With PBEsol, we obtain for the (010) face of rubidium potassium selenide RbKSe5 (Cm) (12.6 Å slab) a calculated band gap of 0.7 eV.

Calculations on the (111) surface of CoPt3 (Pm-3m) (6.6 Å film) with optB86b-vdW yield a calculated band gap of 0.0 eV.

Calculations on the (100) face of ytterbium gold silicide YbAu2Si2 (I4/mmm) (10.6 Å slab) with HSE03 yield a calculated band gap of 0.0 eV.

Calculations on Ag6TeO6(11-20) surface (R-3) (5.1 Å slab) with HSE03 yield a calculated band gap of 0.8 eV.